At the r²SCAN level, the InMg5(10-10) surface in R32 (thickness t = 9.5 Å) shows a mean distance to the nearest neighbour of 3.081 Å, a distance between the film's outermost nuclei of 7.935 Å and a shortest distance between two atoms of 3.018 Å.

At the r²SCAN level, the Al3CuY2(10-10) surface in P63/mmc (thickness t = 4.8 Å) shows a mean distance to the nearest neighbour of 2.812 Å, a distance between the film's outermost nuclei of 3.607 Å and a shortest distance between two atoms of 2.621 Å.

According to GGA-PBEsol, a (10-10)-oriented film of NO2Zr8 (~12 Å thick, indexed on the ordered crystal's axes, outermost O replaced by C) has a mean distance to the nearest neighbour of 2.125 Å, a height between the outermost atoms of 10.08 Å and a distance from a replaced site to the nearest atom of the rest of the film of 2.128 Å.

According to r2SCAN+D3(BJ), a free-standing 2D crystal of Cu2Te in Cmcm (1-layer slab) has a mean distance to the nearest neighbour of 2.493 Å, a height between the outermost atoms of 5.856 Å, a lattice constant a of 3.178 Å and a lattice constant b of 3.886 Å.

According to r²SCAN, the Ni5Pt6Si(010) surface in Cmmm (thickness t = 5.8 Å) has a mean distance to the nearest neighbour of 2.533 Å, a distance between the film's outermost nuclei of 4.215 Å and a shortest distance between two atoms of 2.497 Å.

According to r²SCAN, the (100) surface of YTiNbIr2 in I-4m2 (6.5 Å film) has a mean distance to the nearest neighbour of 2.602 Å, a distance between the film's outermost nuclei of 4.409 Å and a shortest distance between two atoms of 2.384 Å.

At the GGA-PBEsol level, a (11-20)-oriented film of Ga2Ir2MgSc (thickness ≈ 9 Å, In substituted for the outermost Ga) shows a mean distance to the nearest neighbour of 2.599 Å, a height between the outermost atoms of 7.637 Å and a distance from a replaced site to the nearest atom of the rest of the film of 2.738 Å.

According to GGA-PBEsol, the La4NiPd(101) surface in P4/mcc (thickness t = 4.7 Å) has a mean distance to the nearest neighbour of 2.754 Å, a distance between the film's outermost nuclei of 3.362 Å and a shortest distance between two atoms of 2.601 Å.

At the r²SCAN level, the Ba3Cl2Sn(100) surface in Immm (thickness t = 9.5 Å) shows a mean distance to the nearest neighbour of 3.164 Å, a distance between the film's outermost nuclei of 7.497 Å and a shortest distance between two atoms of 3.088 Å.

According to r²SCAN, the Ba2O(100) surface in P4/nmm (thickness t = 10.1 Å) has a mean distance to the nearest neighbour of 2.453 Å, a distance between the film's outermost nuclei of 7.914 Å and a shortest distance between two atoms of 2.386 Å.

At the GGA-PBEsol level, the CoFeSn4(100) surface in I422 (thickness t = 12.6 Å) shows a mean distance to the nearest neighbour of 2.608 Å, a distance between the film's outermost nuclei of 11.77 Å and a shortest distance between two atoms of 2.549 Å.

According to r²SCAN, a sheet of WReSe3S has a mean distance to the nearest neighbour of 2.468 Å, a height between the outermost atoms of 3.513 Å, a lattice constant a of 3.245 Å, a lattice constant b of 5.691 Å, a mean distance from S to its 3 nearest neighbours of 2.428 Å and a mean distance from Se to its 3 nearest neighbours of 2.529 Å.